Computed values

At the HSE06@PBE level, ordered Ba1.5Sr0.5HfO4 in #38 shows a calculated energy band gap of 5.2 eV.
At the r2SCAN+rVV10 level, Re1 S1 Te1 in #187 (under an applied pressure of 8 GPa) shows a D(E) averaged from about 0.2 eV below to about 0.2 eV above EF of 0.593 states/eV per atom, an electron spin polarization in an energy window around EF of 26.55 % and a highest spin magnetic moment among all atomic sites of 0.679 Bohr magnetons.
According to DFT-LDA, Bi2 Ga2 Ge1 Te7 in #156 (under an applied pressure of 1.5 GPa) has a volume per atom of 27 Å^3/atom.
At the r2SCAN meta-GGA level, AgSbCrO4 in Imma shows a highest spin magnetic moment among all atomic sites of 3.630 Bohr magnetons.